Computed values

SrZn(OH)₄·H₂O [P1̄], p-type transport | HSE06 + spin-orbit coupling (remark: The holes are so heavy that they may hop rather than move in bands, which the calculation assumes) | S (600 K, doping 1e+18 cm⁻³): 823 μV K⁻¹ | S (600 K, doping 1e+19 cm⁻³): 625 μV K⁻¹ | S (600 K, doping 1e+20 cm⁻³): 427 μV K⁻¹ | S (600 K, doping 1e+21 cm⁻³): 229 μV K⁻¹
Au1 Lu1 Si1 [P6̄m2], p-type transport | r²SCAN + spin-orbit coupling (remark: The undoped crystal's own electrons and holes change the coefficient by 10 μV/K or more up to 10²⁰ per cm³ at 300 K, up to 10²⁰ at 600 K and up to 10²¹ at 900 K, and the second set's often at heavier doping and lower temperature too. Those values, of which some even have their sign reversed, hang on the overlap, and on giving electrons and holes the same relaxation time. r2SCAN can close a real gap. HSE06 gives these bands no gap) | S (600 K, doping 1e+18 cm⁻³): -18 μV K⁻¹ | S (600 K, doping 1e+19 cm⁻³): -18 μV K⁻¹ | S (600 K, doping 1e+20 cm⁻³): -15 μV K⁻¹ | S (600 K, doping 1e+21 cm⁻³): 6 μV K⁻¹